Calculated properties

compound	system	method	remark	result
clean TiN(100) surface	reaction Mo(NtBu)2(NMe2)2 → Mo(NtBu)2(NMe2)* + NMe2* (Mo(NtBu)2(NMe2)2 = bis(tert-butylimido)bis(dimethylamido)molybdenum) at a full inhibitor layer of butanal (bound by butanal → C4H7O* + ½ H2; 5.6 per nm²), A = 1.78 nm², P = 10 Pa	transition-state theory on r2SCAN+rVV10	not checked against measurements; from a constrained structure, not a true saddle; the inhibitors move aside, over an unknown barrier; with estimated vibrations	log10 of the reaction probability per collision (250 °C) -48.3
gas-phase ligand exchange between MoO₂F₂ and SiH₂Cl₂ to form MoH(O)₂F and SiHCl₂F	-	transition-state theory with Eckart tunneling on ωB97M-V//ωB97X-D3(BJ)	not checked against measurements	log10 of the reaction probability per collision (100 °C, high-pressure limit) -15.1; log10 of the reaction probability per collision (200 °C, high-pressure limit) -13.1; log10 of the reaction probability per collision (300 °C, high-pressure limit) -11.8; log10 of the reaction probability per collision (400 °C, high-pressure limit) -10.9
gas-phase silylation Rh(cod)Cp + SiH4 → Rh(SiH3)(cod) + CpH	cod: 1,5-cyclooctadiene	transition-state theory with Eckart tunneling on ωB97M-V//ωB97X-D3(BJ)	not checked against measurements; one step's saddle wasn't found in DFT	log10 of the reaction probability per collision (100 °C, high-pressure limit) -24.4; log10 of the reaction probability per collision (200 °C, high-pressure limit) -20.1; log10 of the reaction probability per collision (300 °C, high-pressure limit) -17.2; log10 of the reaction probability per collision (400 °C, high-pressure limit) -15.1
the gas-phase silylation WCl5 + Si2H6 → W(SiH3)Cl4 + SiH3Cl	-	transition-state theory with Eckart tunneling on ωB97M-V//ωB97X-D3(BJ)	not checked against measurements; strong spin-orbit coupling is left out	log10 of the reaction probability per collision (100 °C, high-pressure limit) -21.8; log10 of the reaction probability per collision (200 °C, high-pressure limit) -18.3; log10 of the reaction probability per collision (300 °C, high-pressure limit) -16.0; log10 of the reaction probability per collision (400 °C, high-pressure limit) -14.4